First-principles data

crystal, space group, system, theory, remark, result
Hf3Nb2Ga3, "P63/mcm, no. 193", r2SCAN-relaxed structure, r²SCAN + Boltzmann transport with a constant mean free path, not checked against measurements, "orbital MR (B ⊥ I, Bλ = 100 T nm, three-axis average) 3.0 %; orbital MR (B ⊥ I, Bλ = 1000 T nm, three-axis average) 61 %; longitudinal orbital magnetoresistance Δρ/ρ at Bℓ = 100 T nm, averaged over three axes 1.5 %; longitudinal orbital magnetoresistance Δρ/ρ at Bℓ = 1000 T nm, averaged over three axes 24 %"
(101) surface of α-cristobalite SiO2 with a single-silanol density of 4.9 nm⁻², -, "etch step (*O)2SiF2 + NH3(g) → (*O)SiF2(NH2) + *OH (NH3 breaking the Si-O back bond; once the site has reacted with 1 HF), A_cell = 1.63 nm²", r²SCAN+rVV10, -, new Si-N bond length in the product 1.68 Å; new O-H bond length in the product 0.96 Å
intact O2 molecule in the interstitial space of amorphous In–Ga–Zn oxide (In/Ga/Zn = 1/1/2), -, "charge -1, as a superoxide ion, with O bonded to In at 2.16 Å, and O bonded to Ga at 2.28 Å, Zn at 2.43 Å", r²SCAN, a learned potential made the glass, bond distance R_O–O 1.331 Å; highest harmonic wavenumber of the defect with the host atoms frozen 1138 cm-1; average net Bader charge on that O -0.42 e
otherwise passivated Si(001)-(2×1):Cl surface, -, "reaction SbH3(g) → SbH2* + H* (dissociative adsorption) at the two atoms of one dimer (bare Si and bare Si), A_cell = 2.36 nm²", HSE06-D3(BJ)//r²SCAN+rVV10 with a ωB97M-V cluster correction, not checked against measurements, binding energy of the reactant to the surface (negative if bound) -1.25 eV; ΔE from reactants at infinite separation to product -2.92 eV